DFT results

orthorhombic Ag₄Sb₄Sr₃ (No. 71) | r²SCAN | calculated E_gap 0.00 eV